Computed values

1. Fe2Pb (P-3m1): PET-OMat-S (machine-learned potential) c44 5.34 GPa, Poisson's ratio from the Hill-averaged bulk and shear moduli 0.447, longitudinal wave speed cL in a polycrystal 3.150 km s⁻¹, transverse sound velocity vt of the polycrystalline aggregate 0.974 km s⁻¹, θD from the mean sound velocity 130.9 K
2. β′-MoO3, P = 3 GPa: DFT-r2SCAN longest Mo–neighbour distance in the first coordination sphere 2.187 Å, dilatation ΔV/V -7.361 %
3. Ag2CuTiSe4 (I-4): GAM density of states within about 0.2 eV of the Fermi energy 0.784 states/eV per atom
4. BiSb3P4Se4 (P1), keeping the BiSb3P4S4 lattice: B3PW91 calculated energy gap 1.3 eV
5. Ca2TaO3 (Immm), at 16 GPa: mBEEF density of states within about 0.2 eV of the Fermi energy 0.354 states/eV per atom
6. GeSi11 (P31m): SOGGA11 mean atomic volume 20 Å³/atom
7. ordered SnS1.2Te0.8 (P3m1), +1.6% biaxial strain parallel to (0001): r²SCAN+rVV10 density of states within about 0.4 eV of the Fermi energy 0.210 states/eV per atom
8. antiperovskite Sr3SnO (Pm-3m): WC mean atomic volume 26 Å³/atom